Calculated properties

Br₈PuSr₂Tl (No. 10) / r2SCAN+rVV10 shifted to the HSE06 gap / zero-frequency electronic refractive index: 1.77 / ε_∞: 3.12 / 589 nm refractive index: 1.80 / static electronic birefringence: 0.038 / Δn at 589 nm: 0.041 / Abbe value: 34
BaS₄SnZn (No. 43) / r2SCAN+rVV10 shifted to the HSE06 gap / zero-frequency electronic refractive index: 2.24 / ε_∞: 5.02 / 589 nm refractive index: 2.35 / static electronic birefringence: 0.142 / Δn at 589 nm: 0.171 / Abbe value: 16
CuInS2 (R3m) / r2SCAN shifted to the HSE06 gap / zero-frequency electronic refractive index: 2.89 / ε_∞: 8.36 / 589 nm refractive index: 3.11 / static electronic birefringence: 0.051 / Δn at 589 nm: 0.035 / direct absorption onset at α = 1 μm⁻¹: 1.21 eV [expt.: CuInS2 (I-42d): electronic permittivity = 6.3 (298 K, from refractive index squared), size of the birefringence = 0.0082 (ne < no); CuInS2 (chalcopyrite, I-42d): refractive index = 2.6]
CaZrS3 (Pnma) / r2SCAN shifted to the HSE06 gap / zero-frequency electronic refractive index: 2.73 / ε_∞: 7.46 / 589 nm refractive index: 3.11 / static electronic birefringence: 0.035 / Δn at 589 nm: 0.107 / direct absorption onset at α = 1 μm⁻¹: 2.22 eV
potassium lutetium sulfide (No. 194) / r2SCAN+rVV10 shifted to the HSE06 gap / zero-frequency electronic refractive index: 2.17 / ε_∞: 4.72 / 589 nm refractive index: 2.26 / static electronic birefringence: 0.091 / Δn at 589 nm: 0.113 / Abbe value: 18
F₇InK₃ (No. 8) / r2SCAN shifted to the HSE06 gap / zero-frequency electronic refractive index: 1.44 / ε_∞: 2.08 / 589 nm refractive index: 1.46 / static electronic birefringence: 0.126 / Δn at 589 nm: 0.156 / Abbe value: 22
C15H17N5O2 (P-1) / r2SCAN+rVV10 shifted to the HSE06 gap / zero-frequency electronic refractive index: 1.72 / ε_∞: 2.97 / 589 nm refractive index: 1.76 / static electronic birefringence: 0.201 / Δn at 589 nm: 0.223 / Abbe value: 27
La₃N₂Sb (No. 59) / r2SCAN shifted to the HSE06 gap with spin–orbit coupling / zero-frequency electronic refractive index: 3.57 / ε_∞: 12.8 / 589 nm refractive index: 3.75 / static electronic birefringence: 0.994 / Δn at 589 nm: 0.263 / direct absorption onset at α = 1 μm⁻¹: 0.36 eV
C₁₅H₁₈ClF₂NO (No. 5) / r2SCAN+rVV10 shifted to the HSE06 gap / zero-frequency electronic refractive index: 1.69 / ε_∞: 2.86 / 589 nm refractive index: 1.72 / static electronic birefringence: 0.091 / Δn at 589 nm: 0.102 / Abbe value: 37
Bi₂La₄O₉ (No. 1) / r2SCAN shifted to the HSE06 gap / zero-frequency electronic refractive index: 2.01 / ε_∞: 4.05 / 589 nm refractive index: 2.07 / static electronic birefringence: 0.077 / Δn at 589 nm: 0.091 / Abbe value: 23
C₉H₉N₃O₄ (No. 2) / r2SCAN+rVV10 shifted to the HSE06 gap / zero-frequency electronic refractive index: 1.68 / ε_∞: 2.84 / 589 nm refractive index: 1.72 / static electronic birefringence: 0.316 / Δn at 589 nm: 0.347 / Abbe value: 31
MgS₃SbTl (No. 11) / r2SCAN+rVV10 shifted to the HSE06 gap / zero-frequency electronic refractive index: 2.77 / ε_∞: 7.65 / 589 nm refractive index: 3.16 / static electronic birefringence: 0.430 / Δn at 589 nm: 0.641 / direct absorption onset at α = 1 μm⁻¹: 2.37 eV
Mg₄RbSb₃ (No. 123) / r2SCAN+rVV10 shifted to the HSE06 gap / zero-frequency electronic refractive index: 2.89 / ε_∞: 8.35 / 589 nm refractive index: 3.37 / static electronic birefringence: 0.034 / Δn at 589 nm: 0.120 / direct absorption onset at α = 1 μm⁻¹: 2.38 eV
tungsten dinitride (No. 227) / r2SCAN shifted to the HSE06 gap / zero-frequency electronic refractive index: 2.77 / ε_∞: 7.68 / 589 nm refractive index: 3.49 / direct absorption onset at α = 1 μm⁻¹: 1.41 eV / theoretical optical absorption onset relative to E_g: 0.01 eV / direct absorption onset at α = 10 μm⁻¹: 1.83 eV
BaLa2BeO5 (P21/c) / r2SCAN shifted to the HSE06 gap / zero-frequency electronic refractive index: 2.02 / ε_∞: 4.10 / 589 nm refractive index: 2.06 / static electronic birefringence: 0.035 / Δn at 589 nm: 0.037 / Abbe value: 41
CaFrP (No. 129) / r2SCAN+rVV10 shifted to the HSE06 gap / zero-frequency electronic refractive index: 2.43 / ε_∞: 5.90 / 589 nm refractive index: 2.76 / static electronic birefringence: 0.039 / Δn at 589 nm: 0.076 / direct absorption onset at α = 1 μm⁻¹: 2.43 eV
barium zinc oxide (No. 62) / r2SCAN shifted to the HSE06 gap / zero-frequency electronic refractive index: 1.93 / ε_∞: 3.74 / 589 nm refractive index: 1.98 / static electronic birefringence: 0.041 / Δn at 589 nm: 0.046 / Abbe value: 30
AmMgO₆Si₂ (No. 15) / r2SCAN shifted to the HSE06 gap / zero-frequency electronic refractive index: 1.81 / ε_∞: 3.28 / 589 nm refractive index: 1.86 / static electronic birefringence: 0.026 / Δn at 589 nm: 0.027 / direct absorption onset at α = 1 μm⁻¹: 3.35 eV
BaAg2GeSe3S (Cm) / r2SCAN+rVV10 shifted to the HSE06 gap / zero-frequency electronic refractive index: 2.59 / ε_∞: 6.69 / 589 nm refractive index: 2.85 / static electronic birefringence: 0.242 / Δn at 589 nm: 0.317 / direct absorption onset at α = 1 μm⁻¹: 2.33 eV
BiCdCl (Cm) / r2SCAN shifted to the HSE06 gap with spin–orbit coupling / zero-frequency electronic refractive index: 3.41 / ε_∞: 11.6 / 589 nm refractive index: 3.10 / static electronic birefringence: 0.720 / Δn at 589 nm: 0.588 / direct absorption onset at α = 1 μm⁻¹: 0.55 eV
LiBaBiSe3 (P21/m) / r2SCAN+rVV10 shifted to the HSE06 gap / zero-frequency electronic refractive index: 2.85 / ε_∞: 8.11 / 589 nm refractive index: 3.28 / static electronic birefringence: 0.140 / Δn at 589 nm: 0.189 / direct absorption onset at α = 1 μm⁻¹: 2.34 eV
YbP2N4 (Cc) / r2SCAN shifted to the HSE06 gap with spin–orbit coupling / zero-frequency electronic refractive index: 2.23 / ε_∞: 4.98 / 589 nm refractive index: 2.41 / static electronic birefringence: 0.110 / Δn at 589 nm: 0.130 / direct absorption onset at α = 1 μm⁻¹: 2.56 eV
As₂InK₂Li (No. 64) / r2SCAN+rVV10 shifted to the HSE06 gap / zero-frequency electronic refractive index: 2.73 / ε_∞: 7.48 / 589 nm refractive index: 3.22 / static electronic birefringence: 0.161 / Δn at 589 nm: 0.164 / direct absorption onset at α = 1 μm⁻¹: 1.53 eV
Co₅Sb₅V₄ (No. 82) / r2SCAN shifted to the HSE06 gap / zero-frequency electronic refractive index: 4.48 / ε_∞: 20.1 / 589 nm refractive index: 6.58 / static electronic birefringence: 0.008 / Δn at 589 nm: 0.498 / direct absorption onset at α = 1 μm⁻¹: 1.72 eV
Am₂CuO₁₄S₂Te₂ (No. 2) / r2SCAN shifted to the HSE06 gap / zero-frequency electronic refractive index: 1.82 / ε_∞: 3.33 / 589 nm refractive index: 1.86 / static electronic birefringence: 0.095 / Δn at 589 nm: 0.110 / Abbe value: 33
C8H8AgN3O3 (P-1) / r2SCAN+rVV10 shifted to the HSE06 gap / zero-frequency electronic refractive index: 1.81 / ε_∞: 3.29 / 589 nm refractive index: 1.87 / static electronic birefringence: 0.378 / Δn at 589 nm: 0.432 / Abbe value: 20
columbite-type magnesium metavanadate / r2SCAN shifted to the HSE06 gap / zero-frequency electronic refractive index: 2.43 / ε_∞: 5.91 / 589 nm refractive index: 2.57 / static electronic birefringence: 0.179 / Δn at 589 nm: 0.218 / Abbe value: 13
BiInS₅Sr₂ (No. 36) / r2SCAN+rVV10 shifted to the HSE06 gap / zero-frequency electronic refractive index: 2.58 / ε_∞: 6.64 / 589 nm refractive index: 2.78 / static electronic birefringence: 0.089 / Δn at 589 nm: 0.125 / direct absorption onset at α = 1 μm⁻¹: 2.91 eV
Ge₂O₇Sr₃ (No. 139) / r2SCAN shifted to the HSE06 gap / zero-frequency electronic refractive index: 1.92 / ε_∞: 3.67 / 589 nm refractive index: 1.95 / static electronic birefringence: 0.011 / Δn at 589 nm: 0.012 / Abbe value: 36
piemontite (Al₂Ca₂HMnO₁₃Si₃) / r2SCAN+U shifted to the HSE06 gap / zero-frequency electronic refractive index: 1.72 / ε_∞: 2.97 / 589 nm refractive index: 1.74 / static electronic birefringence: 0.064 / Δn at 589 nm: 0.076 / Abbe value: 43
C₁₅H₁₅NO (No. 4) / r2SCAN+rVV10 shifted to the HSE06 gap / zero-frequency electronic refractive index: 1.74 / ε_∞: 3.02 / 589 nm refractive index: 1.77 / static electronic birefringence: 0.057 / Δn at 589 nm: 0.065 / Abbe value: 27
Ba₅Mn₅O₁₄ (No. 40) / r2SCAN+U shifted to the HSE06 gap / zero-frequency electronic refractive index: 2.25 / ε_∞: 5.04 / 589 nm refractive index: 2.38 / static electronic birefringence: 0.123 / Δn at 589 nm: 0.159 / Abbe value: 10